- PdNiSi2 (P4mm): LDA (VWN) average DOS within approximately ±0.2 eV of the Fermi level 0.274 states/eV per atom, average vF 6.516 10⁵ m/s
- tetragonal PbBi2SnO6 (P4/mmm, tetragonal): LDA average DOS within approximately ±0.2 eV of the Fermi level 0.161 states/eV per atom
- HfMoZr2Te8, sheet: PBE (remark: doubtful) average DOS within approximately ±0.2 eV of the Fermi level 0.515 states/eV per atom
- orthorhombic ZrTiSi4 (F222, orthorhombic), (010) plane strained biaxially by +1.6%, remaining dimensions unchanged: optB86b-vdW average DOS within approximately ±0.2 eV of the Fermi level 0.369 states/eV per atom, strain energy per atom 9.188 meV per atom, half-trace of the in-plane stress tensor (compression negative) 5.871 GPa
- trigonal LiAuB2Si2 (P-3m1, trigonal): LDA (VWN) average DOS within approximately ±0.2 eV of the Fermi level 0.160 states/eV per atom
- trigonal Sr2In2SnPb (P3m1, trigonal): PBE average DOS within approximately ±0.2 eV of the Fermi level 0.304 states/eV per atom
- rhombohedral Ru5GeSi4 (R-3m, rhombohedral): r2SCAN average DOS within approximately ±0.2 eV of the Fermi level 0.140 states/eV per atom
- rhombohedral RuPt (R-3m, rhombohedral), under biaxial strain of +1% in the (0001) plane: r2SCAN average DOS within approximately ±0.2 eV of the Fermi level 1.351 states/eV per atom, average vF 4.579 10⁵ m/s, strain energy per atom 5.039 meV per atom, half-trace of the in-plane stress tensor (compression negative) 5.868 GPa